Calculated properties

Q: What does PBE give for Ni3SnPbS2 [R-3m] (remark: doubtful)?
A: The density of states within about 0.4 eV of the Fermi energy is 0.480 states/eV per atom.